DFT (PBEsol) run on a single W adatom on Ta(110) with Cr in a quarter of its top layer (remark: the added element's arrangement is assumed) finished: distance to the nearest Ta atom (at the easiest hop's saddle) = 2.40 Å, height above the clean surface's outermost atom (at the easiest hop's saddle) = 1.79 Å, Bader charge (at the easiest hop's saddle) = -0.46 e, magnitude of its Hirshfeld spin moment (at the easiest hop's saddle) = 0.21 μB